Computed values

We ran rev-vdW-DF2//r2SCAN+rVV10 on the reaction Sn* + 4 F* + 3 HNMe2(g) → Sn vacancy + SnF(NMe2)3(g) + 3 HF(g) at a top Sn atom (originally bonded to 5 O and 1 F) on fluorinated (110) face of rutile-phase SnO<sub>2</sub> carrying 9.3 fluorine atoms per square nanometer (surface area of 1.29 nm² per cell) (remark: r2SCAN+rVV10 missed its lab check on which materials etch; sensitive to the slab's thickness) and found that its ΔE<sub>overall</sub> per atom removed is 6.06 eV.
When an O atom (bonded to 1 In and 2 Zn; 1.56 Å from the defect) at interstitial H (charge -1; as a hydroxyl; nearest metals Zn at 2.2 Å, In at 2.4 Å, Zn at 2.4 Å, Zn at 2.7 Å and Zn at 3.0 Å) in amorphous In-Ga-Zn oxide (In:Ga:Zn = 1:1:2) is calculated with LAK on r2SCAN geometries (remark: such values missed their lab check; a learned potential made the glass; it may ionize in a larger cell; metals trap two of the electrons, and in HSE06 such forms are almost never as stable as charge +1), the ¹⁷O quadrupole coupling constant (C_Q) is 2.78 MHz.